Formula; Space group; Theory; Energy gap at the r²SCAN level with spin–orbit interaction [eV]
Sn3TeSe2; P-3m1; r2SCAN with spin-orbit coupling; 0.10
Hg3BeTe4; I-42m; r2SCAN with spin-orbit coupling; 0.22